{"formula": "Ba2PtH4", "sg": "I4/mmm", "xc": "GGA-PBEsol", "reciprocal of the direction-averaged inverse hole effective mass [mₑ]": 0.704, "Hill shear modulus [GPa]": 14.91, "Hill Young's modulus EH [GPa]": 39.72, "c11 [GPa]": 75.86, "c12 [GPa]": 25.65}
{"formula": "Ca2CdSeO6", "sg": "R-3", "xc": "r2SCAN meta-GGA", "remark": "doubtful", "reciprocal of the direction-averaged inverse hole effective mass [mₑ]": 2.517}
{"formula": "Ca2CN2F2", "sg": "P-3m1", "xc": "GGA-PBEsol", "remark": "doubtful", "reciprocal of the direction-averaged inverse hole effective mass [mₑ]": 4.192}
{"formula": "CsCuSi2", "sg": "P42/mmc", "xc": "mTASK", "remark": "doubtful", "reciprocal of the direction-averaged inverse hole effective mass [mₑ]": 0.973}